| compound | case | functional | remark | log10(r_net / s⁻¹) per site at 150 °C, competing reactions neglected | log10(r_net / s⁻¹) per site at 250 °C, competing reactions neglected | log10(r_net / s⁻¹) per site at 350 °C, competing reactions neglected |
|---|---|---|---|---|---|---|
| methyl-terminated amorphous SiO2 with residual OH (2.8 Si-CH3 and 1.4 OH per nm²), a model of SiOCH | reaction O-[C4H12NSi]* + Hf(NMe2)4 → O-Hf(NMe2)3* + [C4H12NSi]NMe2 (Hf(NMe2)4 = tetrakis(dimethylamido)hafnium) at a full inhibitor layer of bis(dimethylamino)dimethylsilane (bound by SiMe2(NMe2)2 + H* → SiC4H12N* + C2H7N; 0.7 per nm²), A = 1.45 nm², P = 10 Pa | transition-state theory on optB88-vdW//r2SCAN+rVV10 | not checked against measurements; one patch of a glass that a learned potential made; the slab may have a lower form; with estimated vibrations | -19.6 | -16.9 | -15.0 |